{"formula": "Hg3Se2Te", "sg": "P31m", "xc": "BEEF-vdW", "remark": "doubtful: it includes the strain energy of another functional's geometry", "formation energy [eV per atom]": -0.04}